Calculated properties

| crystal | symmetry | case | functional | work function [eV] |
|---|---|---|---|---|
| tetragonal MoSbTi2 (1 1 0) | P4/mmm, #123 | 9.6 Å slab | HISS | 4.29 |
| tetragonal BiPt2Y2 (1 0 0) | P4/mbm, #127 | 15.8 Å slab | DFT-HSE06 | 3.23 |